First-principles data

ωB97M-V//ωB97X-D3(BJ) predicts that gaseous TeCl(NMe2) (name: chloro(dimethylamido)tellurium) (remark: the ion is at best metastable) has an E(cation, optimized) − E(cation, neutral geometry) of -0.44 eV. ωB97M-V//ωB97X-D3(BJ) predicts that gaseous WOCl4(py) (name: tetrachlorooxo(pyridine)tungsten) has an E(cation, optimized) − E(cation, neutral geometry) of -0.84 eV and an anion energy change on optimisation from the neutral molecule's geometry of -0.26 eV. ωB97M-V//ωB97X-D3(BJ) gives gaseous GaCp3 (name: tris(cyclopentadienyl)gallium) a ΔE_relax (cation, neutral geometry → rearranged cation geometry) of -0.59 eV.